Crystal & Symmetry & Case & Method & Remark & Result \\
\hline
formation of MoNI$_{2}$* and H* from Mo(NH)I$_{2}$* on the Mo/N-terminated β-Mo$_{2}$N(001) slab & - & - & harmonic transition-state theory on rev-vdW-DF2 & this method missed its lab check on barriers; the program warned about an electronic state & log10 of the forward rate constant in s⁻¹ at 200 °C 2.2; log10 of the forward rate constant in s⁻¹ at 300 °C 4.1; log10 of the forward rate constant in s⁻¹ at 400 °C 5.5 \\
LiPtAl$_{2}$ & Fm$\bar{3}$m & r²SCAN geometry & PBEsol + Boltzmann transport with a constant mean free path & the same calculation in r2SCAN missed its lab check & apparent carrier concentration from the magnitude of the mean Hall coefficient at 295 K 2.75 ×10²² cm⁻³; Hall mobility at 295 K divided by the mean free path in nm 2.13 cm²/Vs \\
third transition state in the aqueous cleavage of the Si-O bond of Si(OSi(OH)3)2(OH)-OSi(OH)3 (a cluster model of SiO2) by OH⁻ & - & 3 further explicit waters, etchant at 1 mol/L, associative path; at this point: Si-O breaks & B3LYP-D4/C-PCM & - & length of the Si–O bond to the leaving group 2.271 Å; imag. freq. (abs. value) 163 cm-1 \\
tetragonal (P42/nmc) ZrO2 with uncompensated vacancies on 1.56% of the O sites & - & stress-free, Zr32O63 cell & r²SCAN+rVV10 & not checked against measurements & Hill bulk modulus, B$_{H}$ 195 GPa; VRH shear modulus 77 GPa \\
amorphous InGaZnO4 & - & O atom (bonded to 1 In and 3 Ga; 2.39 Å from the defect) at interstitial H (charge -1; as H on metal; nearest metals Ga at 1.6 Å, Ga at 2.6 Å, In at 2.7 Å, Zn at 2.9 Å and Ga at 3.0 Å) & r²SCAN & such values missed their lab check; a learned potential made the glass; usually not the lowest form at this charge & C_Q (e²qQ/h) of ¹⁷O -1.72 MHz; electric field gradient asymmetry parameter 0.50 \\
wurtzite AlN with Zn on 8.33% of the cation sites and Hf on 8.33% of the cation sites & - & (0001) film at -3% biaxial strain, one quasi-random Al40Zn4Hf4N48 cell & r²SCAN & the same calculation in r2SCAN+rVV10 missed its lab check & ε$_{∞}$,⊥ 4.56; ε∞ (E ∥ c) 4.89 \\
diamond-cubic Ge & Fd-3m & Ir on Ge's site, net spin 0 μB at charge +1 and 1 μB at charge 0 & DD-r²SCAN & such values missed their lab check & Franck–Condon shift d$_{FC}$ in charge state +1, from the geometry of charge state 0 0.08 eV; Huang–Rhys factor on the q = +1 potential energy surface, starting from the q = 0 structure 7.0; effective phonon energy at charge +1, +1/0 configuration coordinate 12 meV; Franck–Condon shift d$_{FC}$ in charge state 0, from the geometry of charge state +1 0.02 eV; Huang–Rhys factor on the q = 0 potential energy surface, starting from the q = +1 structure 2.1; effective phonon energy at charge 0, +1/0 configuration coordinate 11 meV \\
a-InZnO (In:Zn = 1:1) & - & In atom (bonded to 6 O at 2.15 to 2.31 Å), pristine, quenched model 4 & LAK on r²SCAN geometries & such values missed their lab check, which had only other elements; a learned potential made the glass & indium-115 quadrupolar coupling C_Q 102 MHz \\
NH$_{2}$/NH-terminated amorphous Si$_{3}$N$_{4}$ (4.3 NH$_{2}$/nm², 4.3 NH/nm²) & - & reaction N-H* + SiHCl3 → N-SiHCl2* + HCl, 1.16 nm² surface unit cell & ωB97M-V//r²SCAN+rVV10 with a CCSD(T) cluster correction & r2SCAN+rVV10 missed its lab check on barriers; its edge-sharing tetrahedra may be unusually reactive; one patch of a glass that a learned potential made; the slab has a lower form & ΔE$_{TS}$ (vs. separated reactants) -0.27 eV \\
parallel-stacked bilayer MoSe$_{2}$ in AbA BcB registry & - & stacking read from the bottom up, capitals denote anions, perpendicular displacement field D/ε0, positive from bottom to top, ions clamped & r²SCAN+rVV10 & not checked against measurements & clamped-ion out-of-plane polarizability per unit area over ε_0 (derivative of the potential step with respect to the field) 11.13 Å \\
LiMg$_{2}$Tl & Fm$\bar{3}$m & r²SCAN geometry & PBEsol + Boltzmann transport with a constant relaxation time & the same calculation in r2SCAN missed its lab check on Hall coefficients for a constant mean free path; the lattice has imaginary phonons at 295 K in one or more functionals & low-field Hall coefficient R$_{0}$ at T = 295 K 5.27 ×10⁻¹⁰ m³/C \\
peroxide defect formed by hole self-trapping (charge state +2) in amorphous In-Ga-Zn-O (In:Ga:Zn = 3:2:1) & - & on atoms at most a few Å from an O site at the VB maximum, starting bond distances to Zn/Zn/In = 1.89/1.95/2.00 Å, E$_{C}$ − E$_{F}$ = 0, ref. perfect film & r²SCAN & a learned potential made the glass; not checked against measurements, and a related check on crystals missed; one site in one model; the holes would rather be in the valence band & defect formation energy E^f[X^q] for q = +2 2.93 eV \\
amorphous multicomponent oxide with In, Ga and Zn cations in a mole ratio of 1:3:6 & - & Zn atom (bonded to 4 O; to 3 O without the defect; 3.00 Å from the defect) at an O vacancy (charge +2; the missing O was bonded to 1 Ga and 2 Zn; nearest metals Ga at 1.8 Å, Zn at 2.6 Å, Zn at 3.0 Å, Zn at 3.3 Å and Zn at 3.5 Å) & r²SCAN & such values missed their lab check; a learned potential made the glass; includes a lasting rearrangement of the glass & ⁶⁷Zn NMR quadrupolar coupling parameter C_Q 20.8 MHz; electric field gradient asymmetry parameter 0.79 \\
V_O with added F near the a-Al$_{2}$O$_{3}$/a-InGaZn$_{4}$O$_{7}$ interface & - & 6.4 Å into the a-InGaZn$_{4}$O$_{7}$ from interface 1 & r²SCAN & one site in one model; a lower structure may be missing; not checked against measurements & passivation reaction energy at the midgap Fermi level of amorphous InGaZn$_{4}$O$_{7}$, chemical potential set by F$_{2}$ molecules (negative if exothermic) -4.06 eV; ΔE of the reaction defect + HF → passivated defect + 1/2 H$_{2}$ at E$_{F}$ = midgap of amorphous InGaZn$_{4}$O$_{7}$ (ΔE < 0 exothermic) -1.24 eV \\
interstitial Li atom in porous organosilicate glass (SiCOH) with two methyls per three Si atoms & - & total charge +1, sample mean over the set of cells & DD-PBE0 on r²SCAN geometries & not checked against measurements; the glass is a bond-switching model & barrier to diffuse 10 Å from its lowest-energy site 0.68 eV \\
Ge:C (Fd-3m, [C] = 8.1×10²⁰ cm⁻³, 1.85% of Ge sites) & - & non-SOC calculation, ordered array of neutral impurities, host at its undoped r2SCAN lattice constants, conduction band edge defined at L & LAK on r²SCAN geometries & not checked against measurements; the doped cell is a semimetal & E$_{V}$(doped) − E$_{V}$(undoped) with the host cores aligned -0.016 eV; VBM spectral weight 97 %; VBM weight on C 1.1 %; energy shift of the bottom of the conduction band on doping, with the cores of the host atoms lined up -0.260 eV; retained spectral weight at the conduction band minimum (CBM) 68 %; C contribution to the conduction band minimum 7.1 % \\
ZrO2 & P42/nmc & Si on O's site & DD-RSH-CAM & this charge state isn't settled & shortest Si–Zr bond length, q = -4 2.42 Å; off-centre displacement of the Si atom at charge -4 0.70 Å \\
a 4-atom Ti cluster on bare TiN(111), ending in Ti & - & unreacted with the surface & GGA-PBEsol & the same calculation in r2SCAN+rVV10 missed its lab check; includes a change of the slab's own moment; the slab's magnetism may be an artefact & energy of the heaped or upright form less the flat-lying form 1.79 eV \\
gas-phase dissociation ScEtCl2⁻ (rearranged) → ScCl2⁻ + C2H5 & - & - & ωB97M-V//ωB97X-D3(BJ) & not checked against measurements & ΔE$_{diss}$(0 K) 2.49 eV \\
In$_{2}$O$_{3}$ in the amorphous state & - & O atom (bonded to 5 In; to 4 In without the defect; 3.71 Å from the defect) at an O vacancy holding one H (charge +1; as H on metal; the missing O was bonded to 4 In; nearest metals In at 2.0 Å, In at 2.5 Å, In at 2.6 Å, In at 3.0 Å and In at 3.7 Å) & HSE06 on r²SCAN geometries & such values missed their lab check; a learned potential made the glass; the sign means little, as η is near 1 & C_Q (e²qQ/h) of ¹⁷O 1.94 MHz \\
oxygen vacancy (V_O) in amorphous indium gallium zinc oxide with In:Ga:Zn = 1:1:2 & - & N = 162 atoms, sample 5, E$_{F}$ − E$_{CBM}$ = 0, with respect to ½O$_{2}$ & HISS & a learned potential made the glass; not checked against measurements & lowest defect formation energy over all sites, charge state +2 3.81 eV; lowest defect formation energy over all sites, charge state 0 3.07 eV \\
diamond cubic silicon & - & complex formed by a lattice vacancy and a substitutional Zn impurity, lowest-energy configuration for each charge state & HSE & - & (0/-1) charge transition level above the VBM at -1.5% hydrostatic volume change 0.730 eV; (0/-1) charge transition level above the VBM at +1.5% hydrostatic volume change 0.732 eV; charge transition level ε(0/-1) relative to the VBM at -2% biaxial strain in the (001) plane, most favorable defect orientation 0.569 eV; charge transition level ε(0/-1) relative to the VBM at +2% biaxial strain in the (001) plane, most favorable defect orientation 0.541 eV; (0/-1) charge transition level above the VBM at -1% strain under uniaxial stress along [110], most favorable defect orientation 0.627 eV; (0/-1) charge transition level above the VBM at +1% strain under uniaxial stress along [110], most favorable defect orientation 0.650 eV \\
Al-on-Ta antisite defect 1.3 Å under the Al-terminated (110) face of Al$_{3}$Ta & - & - & r²SCAN+rVV10 on rescaled rev-vdW-DF2 geometries & the same calculation in rev-vdW-DF2 missed its lab check on pure metals & substitution energy E$_{sub}$ (Al on the Ta site, elemental solid reference states) 1.68 eV; energy of the impurity at this site relative to the same kind of site 4.0 Å deep (negative means more stable here) -0.62 eV \\
amorphous multicomponent oxide with In, Ga and Zn cations in a mole ratio of 2:1:3 & - & Zn atom (bonded to 4 O at 1.88 to 2.07 Å), pristine, quenched model 1 & LAK on r²SCAN geometries & such values missed their lab check; a learned potential made the glass & ⁶⁷Zn NMR quadrupolar coupling parameter C_Q -23.9 MHz \\